the Li₂AgF₆(1 0 0) surface (space group P4₂/mnm) (t_film = 7.1 Å) was studied in PBEsol, where its DOS near EF (about ±0.2 eV) equals 0.361 states/eV per atom.
Within PBEsol, nitrogen on the oxygen site (site 4 of 4) in YScSi₂O₇ (space group C2) (with 14.3% nitrogen) is found to have a cell parameter a of 6.645 Å, a b of 8.860 Å, a length of lattice vector c of 4.741 Å, an average distance from the impurity site to its closest neighbour of 1.711 Å and a change in average atomic volume of 2.772 %.
Within AM05, phosphorus on the germanium site (site 9 of 12) in Ge₃C (space group R3m) (with 8.33% phosphorus) is found to have a DOS near EF (about ±0.4 eV) of 0.159 states/eV per atom.
Within r²SCAN, the (010) surface of Sc4AlN5 (space group Immm) (4.4 Å film) is found to have an E_vac − E_VBM of 3.63 eV.
Ti₂HfCN₂ (space group P3m1) (at a (0001) biaxial strain of +1%) was studied in PBEsol, where its DOS near EF (about ±0.4 eV) equals 0.352 states/eV per atom.
the HfW(1 0 0) surface (space group Cmmm) (t_film = 11.7 Å) was studied in PBE, where its nearest-neighbor distance averaged over all atoms equals 2.779 Å, its z_max − z_min of the slab's atomic positions equals 9.984 Å and its shortest interatomic distance equals 2.680 Å.
Within PBEsol, the Ni₂Ag₃(1 0 0) surface (space group C2/m) (t_film = 7.6 Å) is found to have a WF of 4.63 eV.
CdHgSTe (space group P3m1) was studied in Stillinger-Weber (force field), where its lowest optical-branch frequency at the BZ center (negative for an imaginary mode) equals 55.77 1/cm.
Within PBE, the LaScTe(1 0 0) surface (space group P4/nmm) (t_film = 6.7 Å) is found to have a nearest-neighbor distance averaged over all atoms of 3.117 Å, a z_max − z_min of the slab's atomic positions of 4.458 Å and a shortest interatomic distance of 3.027 Å.
Within PET-OMAD-S (machine-learned potential), Ga₂Al₂Sb₃As (space group R3m) is found to have a ΔHf of -0.15 eV per atom.
A neutral carbon vacancy defect (next to 4 W) in WSiC₂ (space group P3m1) (32-atom cell, chemical potentials of the pure elements) was studied in SevenNet-l3i5 (machine-learned potential), where its formation energy equals -0.47 eV.
Within PBE, the PdNi₂(10-10) surface (space group P-3m1) (t_film = 6.9 Å) (remark: doubtful) is found to have a DOS near EF (about ±0.2 eV) of 1.659 states/eV per atom and a max. atomic spin moment ms of 0.841 Bohr magnetons.
A neutral nitrogen vacancy defect (next to 1 Ga and 3 In) in InGa₂N₃ (space group P6₃mc) (36-atom cell, chemical potentials of the pure elements) was studied in MACE-MPA-0+D3(BJ) (machine-learned potential), where its formation energy equals 1.11 eV.
A slab model of the (001) surface of CsCl (≈14 Å thick, Cs → Tl substitution at the outermost Cs sites) was studied in HSE06, where its electron affinity (EA) equals 2.31 eV.
InGa₂AlO₆ (space group Cm) was studied in HSE06@PBE, where its calculated widest DOS gap near the Fermi level EF equals 4.095 eV and its calculated E_LUMO − E_HOMO equals 4.095 eV.
Experimentally, AlN (F-43m) has a band gap of 5.34 eV (zinc blende, indirect). zinc-blende AlN was studied in HSE06@PBE, where its calculated E_gap equals 4.60 eV.
Bismuth on the tellurium site in W₂Mo₂Se₇Te (space group Cm) (on 1 of 4 sublattice sites) was studied in r2SCAN+D3(BJ), where its calculated widest DOS gap near the Fermi level EF equals 0.704 eV and its calculated E_LUMO − E_HOMO equals 0.139 eV.
Within PBEsol, Sn substituting for Cr in CrBO3 (space group R-3c) (1 in 8) is found to have a total spin moment per cell of 21.97 Bohr magnetons and a max. atomic spin moment ms of 2.541 Bohr magnetons.
Within PBEsol, CdCuGe (space group Ima2) is found to have a DOS near EF (about ±0.2 eV) of 0.323 states/eV per atom.
TaTiCo₆Al₄ (space group Pmm2) was studied in r²SCAN (remark: doubtful: it includes the strain energy of another functional's geometry), where its ΔHf equals -0.48 eV per atom.
Within PBEsol, CoNiRuSi₆ (space group Imm2) (remark: doubtful: the cell and its end members may not have kept one structure) is found to have a mixing energy relative to CoNi₂Si₆ and CoRu₂Si₆ in the Immm structure of 18.38 meV per atom.
RuNiSi₄ (space group C2/m) was studied in PBE, where its DOS near EF (about ±0.4 eV) equals 0.274 states/eV per atom.
Within r2SCAN+D3(BJ), a neutral arsenic vacancy defect (site 1 of 2) in MgSiAs₂O₈ (space group Amm2) (supercell of 24 atoms) is found to have a calculated widest DOS gap near the Fermi level EF of 1.332 eV and a calculated E_LUMO − E_HOMO of 0.000 eV.
When InAs (phase not stated) is measured, the electron affinity is 4.9 eV (vacuum-cleaved surface). Within LDA, the 2H-InAs(11-20) surface (t_film = 4.4 Å) is found to have an electron affinity (EA) of 3.68 eV.
Within r²SCAN, the ZrTa₂C₃(10-10) surface (space group P-3m1) (t_film = 5.5 Å) is found to have a WF of 4.58 eV.
Within PBEsol, the CsAg₃S₂(1 0 0) surface (space group C2/m) (t_film = 21.9 Å) is found to have a surface energy per unit area of 0.48 J/m2.
Within PBEsol, MgCdTe₂ (space group R3m) is found to have an average volume per atom of 34.4 Å³ per atom.
Within PBE, the Zr₃Ru₃VSi₂(10-10) surface (space group P-62m) (t_film = 5.7 Å) is found to have a surface energy per unit area of 2.55 J/m2.
Within PBEsol, sodium on the calcium site in CaPd₅ (space group P6/mmm) ((0001)-oriented, in-plane biaxial strain of +1.6%, 1 of 6 sites doped) is found to have a DOS near EF (about ±0.4 eV) of 0.847 states/eV per atom.
A sheet of WMoSe4 (space group C2/m) (1 layer) was studied in r2SCAN+D3(BJ), where its electron affinity (EA) equals 3.83 eV.
Within BLYP, Fe₆Co₄NiPt (space group C2/m) is found to have a DOS near EF (about ±0.4 eV) of 1.028 states/eV per atom, a spin polarization near the Fermi level of -68.36 % and a max. atomic spin moment ms of 2.753 Bohr magnetons.
Within HSE06@PBE, the GeSiO₄(0 1 0) surface (space group Cmmm) (t_film = 15.3 Å) is found to have a calculated E_gap of 4.19 eV.